Calculated properties

- diamond cubic elemental silicon in Fd-3m, #227, substitutional Au (AuSi), charge -1: r2SCAN (remark: such values missed their lab check; the ground state's spin is unsure; one k-point can split like atoms by about 0.3 eV; the frozen core may make Si's shifts 10 to 20% too large) initial-state chemical shift of the silicon 2p binding energy, referenced to the perfect host, for the atom with the 3rd highest value among 3 distinct kinds located 2.4 Å from the centre of the defect -0.66 eV, initial-state Si 2p core-level binding-energy shift relative to the perfect crystal, averaged over 2 atoms 2.4 Å from the defect center (2nd highest value among 3 site types at that distance) -0.50 eV, initial-state Si 2p core-level binding-energy shift relative to the perfect crystal (single atom 2.4 Å from the defect center, highest value among 3 inequivalent sites at that distance) -0.24 eV, ΔEB(Si 2p) relative to the perfect crystal (initial state, mean of 2 atoms 3.7 Å from the defect centre) -0.24 eV, average initial-state Si 2p core-level shift (CLS, binding-energy scale) from pristine bulk for 4 atoms in the shell 3.8 Å from the defect center, lower in value of the shell's 2 environments -0.34 eV, initial-state Si 2p core-level binding energy shift relative to the pristine crystal, averaged over 2 atoms at 3.8 Å from the defect center (higher value of 2 inequivalent site types at that distance) -0.23 eV
- 4H-SiC in P63mc, S on Si's site, 4H polytype, charge 0, on the Si site with 4 C at 1.88 to 1.89 Å: r2SCAN (remark: such values missed their lab check) initial-state Si 2p ΔBE referenced to the defect-free host (1 atom, distance to defect center 3.3 Å, algebraic minimum over 2 nonequivalent sites at that distance) -0.68 eV, initial-state Si 2p core-level binding energy shift relative to the pristine crystal, averaged over 2 atoms at 3.3 Å from the defect center (higher value of 2 inequivalent site types at that distance) -0.56 eV, initial-state C 1s core-level binding energy shift relative to the pristine crystal for an atom 5.0 Å from the defect center -0.37 eV
- β-trisilicon tetranitride, S atom occupying a N lattice site (SN), charge +1, on the N site with 3 Si at 1.73 Å: r2SCAN (remark: such values missed their lab check; the frozen core may make Si's shifts 10 to 20% too large) ΔEB(Si 2p) relative to the perfect crystal (initial state, mean of 3 atoms 2.1 Å from the defect centre) 0.77 eV, initial-state Si 2p core-level binding energy shift relative to the pristine crystal for an atom 3.4 Å from the defect center 0.58 eV
- α-quartz silicon dioxide, Ir interstitial (Ir(i)), charge -1: r2SCAN (remark: such values missed their lab check; the frozen core may make Si's shifts 10 to 20% too large) initial-state Si 2p ΔBE referenced to the defect-free host (1 atom, distance to defect center 2.3 Å, algebraic minimum over 2 nonequivalent sites at that distance) -1.61 eV, initial-state ΔEB(Si 2p) w.r.t. perfect crystal (one atom at r = 2.3 Å from defect center, higher-valued of 2 site types at this r) -1.49 eV, initial-state Si 2p core-level binding energy shift relative to the pristine crystal for an atom 3.0 Å from the defect center -0.14 eV, initial-state Si 2p ΔBE referenced to the defect-free host (1 atom, distance to defect center 3.1 Å, algebraic minimum over 2 nonequivalent sites at that distance) -0.58 eV, initial-state ΔEB(Si 2p) w.r.t. perfect crystal (one atom at r = 3.1 Å from defect center, higher-valued of 2 site types at this r) -0.19 eV
- disilicon dinitride oxide (Si2N2O) in Cmc2_1, #36, P atom occupying a Si lattice site adjacent to the H interstitial (P(Si)–H(i)), charge 0: r2SCAN (remark: such values missed their lab check) initial-state Si 2p core-level binding energy shift relative to the pristine crystal for an atom 2.7 Å from the defect center 0.14 eV, initial-state Si 2p core-level binding energy shift relative to the pristine crystal for an atom 2.9 Å from the defect center 0.12 eV, ΔEB(Si 2p) relative to the perfect crystal (initial state, mean of 2 atoms 3.3 Å from the defect centre) 0.01 eV, initial-state O 1s core-level binding energy shift relative to the pristine crystal for an atom 3.4 Å from the defect center 0.06 eV, initial-state N 1s ΔBE referenced to the defect-free host (1 atom, distance to defect center 3.4 Å, algebraic minimum over 2 nonequivalent sites at that distance) 0.09 eV, initial-state ΔEB(N 1s) w.r.t. perfect crystal (one atom at r = 3.4 Å from defect center, higher-valued of 2 site types at this r) 0.23 eV
- zinc-blende SiGe in F-43m, vacancy of Ge, an ordered alloy, charge 0: r2SCAN (remark: such values missed their lab check; metastable, as the same atoms form a lower defect; one k-point can split like atoms by about 0.3 eV; the frozen core may make Si's shifts 10 to 20% too large) initial-state Si 2p core-level binding energy shift relative to the pristine crystal for an atom 2.0 Å from the defect center 0.44 eV, ΔEB(Si 2p) relative to the perfect crystal (initial state, mean of 3 atoms 2.1 Å from the defect centre) 0.20 eV, initial-state Si 2p core-level binding energy shift relative to the pristine crystal for an atom 4.7 Å from the defect center -0.17 eV